3C-SiC in F-43m, H_C, 1E20 defects/cm3 of charge +1, H shifted off its lattice site (interstitial-like, adjacent vacancy), phonon scattering by carriers not included; r²SCAN + T-matrix and Boltzmann transport (remark: this method missed its lab check on dopants that give free carriers; the defect's scattering is probably a little low; may not be converged in the phonon mesh); reduction in lattice thermal conductivity at room temperature: 63 %; increase in thermal resistivity at room temperature: 3.4 m K/kW